{"formula": "Ca2ZnO3", "sg": "Immm, orthorhombic", "case": "(010) facet, film 14.0 angstroms in thickness", "xc": "HSE06", "electron affinity χ [eV]": 1.21}
{"formula": "MgCd2S2Te", "sg": "P3m1", "case": "(11-20) surface, 10.6 Å film", "xc": "LDA", "electron affinity χ [eV]": 4.37}
{"formula": "CsCl2", "sg": "C2/m", "case": "(010) surface, 11.8 Å film", "xc": "HLE16", "electron affinity χ [eV]": 5.43}
{"formula": "Cs4ZnAs2", "sg": "R-3m, rhombohedral", "case": "(11-20) facet, film 12.3 angstroms in thickness", "xc": "HSE06", "electron affinity χ [eV]": 1.59}